First-principles data

YZr [Pbcm, No. 57] by r2SCAN → largest atom-resolved magnetic moment 0.12 Bohr magnetons, saturation magnetic polarisation J_s 0.04 T, Fermi-level spin polarization magnitude 9 %, energy change from FM to the most stable non-FM ordering 8 meV per magnetic atom
KLiSi₂O₅ [P2₁, No. 4] by r2SCAN → high-frequency dielectric constant ε_∞ (r2SCAN) 2.40
ZrFe3Ge2 [P6/mmm] by r2SCAN → magnetization M 0.00 μ_B/atom
MgZrZn₂ [P4/mmm, No. 123] by r2SCAN+rVV10 → theoretical density 5.80 g/cc, energy relative to competing phases 48 meV atom⁻¹, cohesion energy 3.03 eV/atom, DOS at the Fermi level 0.37 per eV per atom
Th₄GeSb₃ [P2/c, No. 13], (101̄) surface by the study of adsorption in BEEF-vdW (on RPBE's structures) → BEEF-vdW ensemble uncertainty in the N adsorption energy 0.31 eV
Ni₇Ga₃ [C2/m, No. 12], (201̄) surface by r2SCAN → E_surf 1.98 J/m²
La₇CrTi₈Sb₈O₄₈ [P312, No. 149], (101̄0) surface by r2SCAN (remark: may be polar) → E_surf 1.30 J/m²
Nb₂AlC MAX phase by PBEsol → modulus of rigidity 122 GPa, elastic modulus 299 GPa [lab value: shear modulus = 117 GPa, Young's modulus = 286 GPa]